With DFT-PBEsol, we obtain for Mn₃FeB₃C (space group Pm) a distance from boron to the closest atom in its first coordination shell of 1.720 angstrom and a distance from boron to the furthest atom in its first coordination sphere of 1.767 angstrom. With r2SCAN+rVV10, we obtain for Ge₂H₁₂B₂N₂ (space group P2₁/c) a distance from boron to the closest atom in its first coordination shell of 1.217 angstrom and a distance from boron to the furthest atom in its first coordination sphere of 1.219 angstrom. With DFT-r2SCAN, we obtain for Ga2AlB2As5 (space group Cm) a distance from boron to the closest atom in its first coordination shell of 2.094 angstrom and a distance from boron to the furthest atom in its first coordination sphere of 2.218 angstrom.